{"compound": "post-reactive complex for MoF₅ + TiCl₄ → MoClF₄ + TiCl₃F (ligand exchange, gas phase)", "system": "spin multiplicity 2", "method": "ωB97X-D3(BJ)", "Mo-F distance (bond that the reaction breaks) [Å]": 2.02, "Mo-F Mayer bond order (bond that the reaction breaks)": 0.42, "Ti-Cl distance (bond that the reaction breaks) [Å]": 2.41, "Ti-Cl Mayer bond order (bond that the reaction breaks)": 0.62, "Mo-Cl distance (bond that the reaction forms) [Å]": 2.48, "Mo-Cl Mayer bond order (bond that the reaction forms)": 0.62}
{"compound": "the reactant complex of the gas-phase silylation MoF5 + SiHCl3 → Mo(SiCl3)F4 + HF", "system": "doublet", "method": "ωB97X-D3(BJ)", "Mo-F distance (bond that the reaction breaks) [Å]": 1.89, "Mo-F Mayer bond order (bond that the reaction breaks)": 0.82, "H-Si distance (bond that the reaction breaks) [Å]": 1.46, "H-Si Mayer bond order (bond that the reaction breaks)": 0.95, "Mo-Si distance (bond that the reaction forms) [Å]": 3.72, "Mo-Si Mayer bond order (bond that the reaction forms)": 0.00}